We ran DFT-r2SCAN on the Σ3 (111)[1-10] symmetric tilt grain boundary (coherent twin) in fcc Al and found that its shortest Al-Al distance is 2.82 Å.